{"formula": "Al(CH3)2Cl/Al(111) (clean surface)", "case": "undissociated, 0.91 molecules/nm²", "xc": "vdW-DF2", "remark": "the same calculation in r2SCAN+rVV10 missed its lab check", "adsorption energy referenced to half a gas-phase [AlMe2Cl]2 molecule [eV]": -0.07}
{"formula": "α-Al₂O₃", "case": "silicon-vacancy pair (Si_Al–Va_Al), charge -1, spin 1/2, about C1 symmetry, nucleus: O with 4 Al at 1.86 to 2.01 Å, 2.5 Å from the atom with the most spin", "xc": "r2SCAN on HSE06 geometries", "remark": "in a test radical the isotropic part was over 25% off the all-electron value", "isotropic ¹⁷O HFCC [MHz]": -20.3, "b(¹⁷O) in A∥ = a + 2b [MHz]": -20.6}
{"formula": "Ta(NMe2)5 adsorbed on bare β-Ga2O3(010)", "case": "undissociated, 0.73 molecules/nm²", "xc": "rev-vdW-DF2//r2SCAN+rVV10", "remark": "not checked against measurements; partly dissociated, with a bond stretched by over 18%; the surface is metastable, as it has a lower form; at best metastable, as a reacted form is lower in r2SCAN+rVV10", "adsorption energy, negative when adsorption is favourable [eV]": -2.75}
{"formula": "zinc-blende GaP", "sg": "#216", "case": "tungsten atom occupying a gallium lattice site, q = +1, 2 unpaired spins, without phonon-carrier scattering", "xc": "HSE06 (partly with r2SCAN force constants) + T-matrix and Boltzmann transport", "remark": "the same calculation in r2SCAN missed its lab check on dopants that give free carriers; the defect's scattering is probably a little low; leaves out scattering by the defect's spin or reorientation; from a small supercell, whose images affect the defect strongly", "threshold defect concentration (10% decrease in lattice thermal conductivity κ_lat, 300 K) [cm⁻³]": 1.7e+18, "threshold defect concentration (50% decrease in lattice thermal conductivity κ_lat, 300 K) [cm⁻³]": 3e+19}
{"formula": "gaseous Sn(OMe)⁻", "case": "triplet, anion of: methoxotin", "xc": "ωB97M-V//ωB97X-D3(BJ)", "remark": "the singlet is spin-contaminated, so the true gap is probably about twice this", "E(singlet) − E(triplet) [eV]": 0.16}
{"formula": "bare W(110)", "case": "reaction Mo(NtBu)2(NMe2)2 → Mo(NtBu)2(NMe2)* + NMe2* (Mo(NtBu)2(NMe2)2 = bis(tert-butylimido)bis(dimethylamido)molybdenum) at a full inhibitor layer of (dimethylamino)trimethylsilane (bound by SiMe3(NMe2) → SiC5H14N* + ½ H2; 2.0 per nm²), 1.48 nm² cell", "xc": "r2SCAN+rVV10", "remark": "not checked against measurements; an unconfirmed saddle; the inhibitors move aside, over an unknown barrier", "transition-state level, with the zero of energy at the separated reactants [eV]": 1.94, "reaction barrier from the adsorbed state [eV]": 2.64, "increase in TS energy caused by the inhibitor, relative to the uninhibited surface, each at its best site [eV]": 7.38}
{"formula": "Cl-terminated Ge(110)", "case": "reaction SiH2Cl2(g) + Cl* → H* + SiHCl3(g) (exchange with a surface group; the two bonds swap partners) at a surface Ge atom, 1.36 nm² simulation cell", "xc": "rev-vdW-DF2//r2SCAN+rVV10", "remark": "not checked against measurements; includes the strain of a crowded layer", "energy barrier measured from the adsorbed state [eV]": 1.98, "ΔE‡ measured from the infinitely separated reactants [eV]": 1.59, "reverse activation energy from the adsorbed products [eV]": 2.63, "max(E_j − E_i) over all states i and later states j of the reaction path, including the desorbed state [eV]": 1.98}
{"formula": "cubic Sc₂O₃", "sg": "#206", "case": "hydrogen at an interstitial site, charge +1, atom: Sc with 6 O at 2.01 to 2.43 Å, 3.4 Å from the defect", "xc": "PBEsol ΔSCF on r2SCAN geometries", "remark": "such values missed their lab check, which had only other elements", "Sc 2p BE shift referenced to the same crystallographic site in the pristine host [eV]": 0.42, "Sc 2p core-level binding energy shift relative to the average over Sc sites in the perfect crystal [eV]": 0.40}
{"formula": "BP", "sg": "#216", "case": "silicon on a phosphorus site at a coherent twin boundary (CTB) on (111), rotational twin, q = -1, referenced to the corresponding bulk site on the polar fault's low-energy side", "xc": "HSE06 on r2SCAN geometries (VASP)", "remark": "not checked against measurements; uncertain by about 0.005 eV from the potential step across the fault", "segregation energy in a hexagonally stacked layer 1.0 Å from the fault centre towards the cation face [eV]": -0.052, "relative defect energy ΔE at a cubic (k) site 1.6 Å from the fault mid-plane towards the anion-polar face [eV]": 0.017}
{"formula": "bixbyite In₂O₃", "case": "tin-oxygen pair (Sn_In–Oᵢ), charge +1, on the In site with 6 O at 2.13 to 2.23 Å, atom: O with 1 O at 1.49 Å, 1 Sn at 2.02 Å and 1 In at 2.22 Å, part of the defect", "xc": "PBEsol ΔSCF on r2SCAN geometries", "remark": "such values missed their lab check", "O 1s core-electron binding energy shift (ΔCEBE) relative to the pristine lattice [eV]": 2.31}
{"formula": "cubic BAs", "case": "iron atom occupying a boron lattice site, charge state +1, free-carrier scattering neglected, defect concentration 1 × 10²⁰ cm⁻³", "xc": "HSE06 (partly with r2SCAN force constants) + T-matrix and Boltzmann transport", "remark": "the same calculation in r2SCAN missed its lab check on dopants that give free carriers; from a small supercell, whose images affect the defect strongly", "reduction in lattice thermal conductivity at 300 K [%]": 90, "1/κ_defective − 1/κ_pristine at 300 K [m K/kW]": 5.3}
{"formula": "the second transition state in the aqueous cleavage of the Si-N bond of Si(OH)2-NH in the ring Si(OH)2NH(SiH2NH)3 (a cluster model of silicon nitride) by acid hydrolysis with H3O⁺", "case": "3 further explicit waters, etchant at 1 mol/L, associative path; at this point: H transfer", "xc": "B3LYP-D4/C-PCM", "r(Si–N_leaving) [Å]": 1.992, "unsigned wavenumber of the imaginary mode [cm^-1]": 471}
{"formula": "ScRh6P4", "sg": "P-6", "case": "r2SCAN structure", "xc": "HSE06 + Boltzmann transport with a constant mean free path", "remark": "the same calculation in r2SCAN missed its lab check; so anisotropic that a polycrystal's value can lie far from the mean", "apparent carrier density 1/(e·abs(⟨R_H⟩)) at 295 K [×10²² cm⁻³]": 8.92, "Hall-effect mobility at 295 K per nm of carrier mean free path [cm²/Vs]": 0.195}
{"formula": "monoclinic ZrO2", "sg": "P21/c", "case": "F migration by the vacancy mechanism, path: the lowest for long-range travel within one plane, on O's site, paired with a vacancy of O, charge +3", "xc": "GGA-PBEsol", "remark": "the pair may not be bound; not checked against measurements", "barrier height for migration [eV]": 1.22}
{"formula": "4H-SiC", "case": "nickel at an interstitial site, lowest-energy configuration for each charge state", "xc": "HSE", "remark": "not checked against measurements", "relaxation volume in charge state +2 with the Fermi level at the valence band maximum [Å^3]": 7.4, "relaxation volume in charge state +2 with the Fermi level at the conduction band minimum [Å^3]": 8.2, "strain derivative of the defect formation energy, dE_f/dε, for biaxial tension in the (001) plane, q = +2, E_F at the VBM [meV/%]": -298, "dE_f/dε (uniaxial stress ∥ [100], tensile ε > 0, q = +2, E_F = E_VBM) [meV/%]": -118}
{"formula": "isolated Ga⁰–Ta⁰ atom pair", "case": "lowest state found, classical two-body scattering using the repulsive portion of V(R), COM collision energy", "xc": "scalar-relativistic PBE0", "remark": "not checked against measurements", "transport cross section at 100 eV [Å²]": 4.48, "transport cross section at 300 eV [Å²]": 2.86, "transport cross section at 1000 eV [Å²]": 1.63, "transport cross section at 3000 eV [Å²]": 0.918}